First-principles data

Task: estimate the GGA-PBEsol result for bismuth incorporated on the tin sublattice (site 1 of 3) in Sn$_3$Si$_5$ (Pm, #6) (substituted fraction x = 1/12).
Answer: lattice constant a 5.858 Å, lattice constant b 4.160 Å, lattice constant c 8.232 Å, mean distance from the doped site to its 4 nearest neighbours 2.744 Å and change in volume per atom 0.599 %

Task: estimate the GGA-PBEsol result for manganese incorporated on the aluminum sublattice in Ta$_2$AlC MAX phase (P6$_3$/mmc, #194) (doped with 25% manganese).
Answer: lattice constant a 3.057 Å, lattice constant c 13.65 Å, mean distance from the doped site to its 12 nearest neighbours 2.839 Å and change in volume per atom -2.137 %

Task: estimate the r²SCAN result for germanium incorporated on the aluminum sublattice (site 1 of 3) in RuCu$_4$Al$_{10}$ (I4/mmm, #139) (substituted fraction x = 1/20).
Answer: lattice constant a 4.048 Å, lattice constant c 29.21 Å, mean distance from the doped site to its 4 nearest neighbours 2.474 Å and change in volume per atom -0.056 %

Task: estimate the r²SCAN result for vanadium incorporated on the chromium sublattice (12-fold site) in Cr$_{23}$C$_6$ (Fm-3m, #225) (substituted fraction x = 1/23).
Answer: lattice constant a 10.50 Å, mean distance from the doped site to its 12 nearest neighbours 2.558 Å and change in volume per atom 0.447 %

Task: estimate the HSE result for Se substituting for Al in 2H-CuAlO2 (P63/mmc) (1 in 8).
Answer: lattice constant a 2.934 Å, lattice constant c 11.25 Å, mean distance from the doped site to its 6 nearest neighbours 2.103 Å and change in volume per atom 5.240 %

Task: estimate the r²SCAN result for phosphorus incorporated on the tellurium sublattice (next to 1 Cd and 3 Zn) in MgCd$_2$ZnTe$_4$ (R3m, #160) (substituted fraction x = 1/16).
Answer: lattice constant a 4.481 Å, lattice constant c 44.71 Å, mean distance from the doped site to its 4 nearest neighbours 2.413 Å and change in volume per atom -2.304 %

Task: estimate the HSE result for cobalt incorporated on the magnesium sublattice in monoclinic magnesium tungstate (substituted fraction x = 1/8).
Answer: lattice constant a 4.687 Å, lattice constant b 5.689 Å, lattice constant c 4.920 Å, mean distance from the doped site to its 6 nearest neighbours 2.105 Å and change in volume per atom 0.035 %

Q: What does r²SCAN give for ZrTa$_3$Ir$_4$Si$_4$ (Pm, #6)?
A: The lattice constant a is 6.437 Å, the lattice constant b is 3.823 Å and the lattice constant c is 7.304 Å.